Simulation summary

BHOCH(CH2N(CH3)2)(CH3) adsorbed on Ni(111)
functional: optB88-vdW//rev-vdW-DF2
remark: the same calculation in rev-vdW-DF2 missed its lab check
ΔEf (references: BH3(g), H2O(g), CH4(g), NH3(g), H2(g)): 0.97 eV

interstitial O in a non-crystalline In-Ga-Zn mixed oxide (In:Ga:Zn = 5:1:3 by moles of metal), at a site where it rests at charge 0 as a peroxide ion, with O bonded to Zn at 2.02 Å, Zn at 2.03 Å, In at 2.40 Å, and O bonded to In at 2.13 Å, In at 2.14 Å, Fermi level at the conduction band minimum, against ½O2
functional: DD-PBE0
remark: a learned potential made the glass; not checked against measurements, and a related check on crystals missed; one site in one model; includes a lasting rearrangement of the glass
formation energy in charge state -2: -1.21 eV

CH3CC/MoSi2(10-11) (hexagonal phase, Si termination)
functional: r2SCAN+rVV10//rev-vdW-DF2
remark: the same calculation in rev-vdW-DF2 missed its lab check
formation energy relative to CH4(g) and H2(g): 3.19 eV

atomic O adsorbed on Mo(110) precovered with 2.3 (Cp) per nm², 1.75 nm² cell
functional: rev-vdW-DF2
remark: this method missed its lab check on clean surfaces
formation energy relative to H2O(g) and H2(g): -1.87 eV

an interstitial N2 molecule in amorphous In-Ga-Zn oxide (In:Ga:Zn = 3:2:1), at a site beside a void where it rests at charge 0 as an N2 molecule, with N bonded to no metal, and N bonded to no metal, Fermi level at the conduction band minimum, against N2 gas
functional: DFT-r2SCAN
remark: a learned potential made the glass; not checked against measurements; without dispersion; one site in one model
formation energy in charge state 0: 1.25 eV

interstitial O in a non-crystalline In-Ga-Zn mixed oxide (In:Ga:Zn = 1:1:2 by moles of metal), at a site where it rests at charge 0 as a peroxide ion, with O bonded to Zn at 1.98 Å, In at 2.30 Å, In at 2.33 Å, and O bonded to Zn at 2.05 Å, Zn at 2.30 Å, Fermi level at the conduction band minimum, against ½O2
functional: HSE06 (relaxed in HSE06)
remark: a learned potential made the glass; not checked against measurements, and a related check on crystals missed; one site in one model
formation energy in charge state 0: 0.96 eV
formation energy in charge state -1: -0.17 eV
formation energy in charge state -2: -1.76 eV

RhF adsorbed on Rh(111) precovered with 9.9 AlF per nm², 1.01 nm² cell
functional: optB88-vdW//rev-vdW-DF2
remark: the same calculation in rev-vdW-DF2 missed its lab check on clean surfaces; the layer rearranges into a higher form than its reference, and a lower one may exist; an adsorbed state may be short-lived
E_form (ref. Rh(s), HF(g), H2(g)): 0.22 eV
weakening of adsorption relative to the clean surface (positive if weaker): -0.70 eV

Al(N(CH3)2)Cl adsorbed on Al/Sc-terminated Al3Sc(111)
functional: optB88-vdW//rev-vdW-DF2
remark: the same calculation in rev-vdW-DF2 missed its lab check
energy of formation from Al(s), CH4(g), NH3(g), HCl(g) and H2(g): -1.14 eV

surface-bound MoO(NH2) on (001)-oriented, Mo/N-terminated beta-phase Mo2N
functional: r2SCAN+rVV10//rev-vdW-DF2
remark: the same calculation in rev-vdW-DF2 missed its lab check
formation energy relative to Mo(s), NH3(g), H2O(g) and H2(g): -1.94 eV

NH(ads) on TiN(100) with N/Ti termination
functional: rev-vdW-DF2
remark: this method missed its lab check
formation energy relative to NH3(g) and H2(g): 0.63 eV

an interstitial O2 molecule in amorphous InGaZnO4 of low density (5.24 g/cm³), at a site beside a void where it rests at charge 0 as a triplet O2 molecule, with O bonded to no metal, and O bonded to no metal, Fermi level at the conduction band minimum, against O2 gas
functional: DFT-HSE06
remark: a learned potential made the glass; not checked against measurements, and a related check on crystals missed; without dispersion; one site in one model; includes a lasting rearrangement of the glass
formation energy in charge state -1: -0.54 eV
formation energy in charge state -2: -0.77 eV

CCH2OH adsorbed on Ru(0001)
functional: r2SCAN+rVV10//rev-vdW-DF2
remark: the same calculation in rev-vdW-DF2 missed its lab check
ΔEf (vs. CH4(g), H2O(g), H2(g)): 1.78 eV

BN adsorbed on the Ir (211) facet
functional: rev-vdW-DF2
remark: this method missed its lab check
ΔEf (vs. BH3(g), NH3(g), H2(g)): -2.01 eV

interface-adjacent O vacancy for o-Hf0.5Zr0.5O2(100) on a-SiO2, 5.9 Å into the orthorhombic Hf0.5Zr0.5O2 from interface 1, at a site bonded to 1 Hf + 2 Zr, Fermi level at the VBM of orthorhombic Hf0.5Zr0.5O2, against O2 molecules
functional: HISS
remark: one site in one model; not checked against measurements
defect formation energy in charge state +2: -2.10 eV
defect formation energy in charge state +1: 2.15 eV
defect formation energy in charge state 0: 6.88 eV
defect formation energy in charge state -1: 12.68 eV
defect formation energy in charge state -2: 18.63 eV

Al(iPr-amd) adsorbed on Al/Co-terminated CoAl(110), iPr-amd: N,N'-diisopropylacetamidinate
functional: optB88-vdW//rev-vdW-DF2
remark: the same calculation in rev-vdW-DF2 missed its lab check
formation energy relative to Al(s), CH4(g), NH3(g) and H2(g): 3.38 eV

F dopant at the O site of amorphous In-Ga-O with cation ratio In:Ga = 1:1, at an O site originally bonded to Ga at 1.82 Å, In at 2.03 Å, Ga at 2.11 Å, Fermi level at the conduction band minimum, against ½F2 and ½O2
functional: HISS
remark: a learned potential made the glass; not checked against measurements; one site in one model; the ion has left its site, so it's more like an interstitial near a neutral vacancy; includes a lasting rearrangement of the glass
formation energy in charge state -1: -0.34 eV

CH3CH on the γ-TiAl(110) surface terminated by Al
functional: rev-vdW-DF2
remark: this method missed its lab check
formation energy relative to CH4(g) and H2(g): 1.27 eV

CH2C(O)CHNCH2O adsorbed on Cu(111)
functional: r2SCAN+rVV10//rev-vdW-DF2
remark: the same calculation in rev-vdW-DF2 missed its lab check
formation energy with CH4(g), H2O(g), NH3(g) and H2(g) as reference species: 6.18 eV

CH3CH(CH3)NCCH3(ads) on CoSi2(111) with Si termination
functional: optB88-vdW//rev-vdW-DF2
remark: the same calculation in rev-vdW-DF2 missed its lab check
ΔEf (vs. CH4(g), NH3(g), H2(g)): 3.17 eV

a Ga vacancy near the interface of Al2O3 on GaN(0001), 1.6 Å into the GaN from interface 2, the N face, (000-1), of GaN against Al2O3, at a site bonded to 4 N, Fermi level at the VBM of GaN, against α-Ga
functional: DFT-HSE06
remark: one site in one model; the defect moves or rebonds away from this site; not converged with the cell's size; a hybrid's energy for a metal is a doubtful reference; not checked against measurements
defect formation energy in charge state +4: 2.96 eV

vacant O site near the amorphous HfO2/monolayer MoS2 interface, 4.2 Å into the amorphous HfO2 from interface 1, at a site bonded to 3 Hf, Fermi level at the VBM of monolayer MoS2, against O2 molecules
functional: HISS
remark: one site in one model; a lower structure may be missing; not checked against measurements
defect formation energy in charge state +2: 0.57 eV

vacant O site in amorphous In–Zn oxide (In:Zn = 2:1), mean over 7 sites with 3 In + 1 Zn around the O site, Fermi level at the conduction band minimum, against ½O2
functional: DFT-HSE06
remark: a learned potential made the glass; not checked against measurements; some of its traps are shallow in r2SCAN, and may ionise in a larger cell
formation energy in charge state 0: 3.32 eV

CCHCHCHC on the Si-terminated C49-TiSi2(021) surface (a < c < b)
functional: optB88-vdW//rev-vdW-DF2
remark: the same calculation in rev-vdW-DF2 missed its lab check
formation energy relative to CH4(g) and H2(g): 5.84 eV

Cl on O's site in amorphous In-Ga oxide (In:Ga = 1:2), at an O site originally bonded to Ga at 1.82 Å, In at 2.10 Å, In at 2.21 Å, Fermi level at the conduction band minimum, against ½Cl2 and ½O2
functional: DD-PBE0
remark: a learned potential made the glass; not checked against measurements; one site in one model
formation energy in charge state +1: 1.84 eV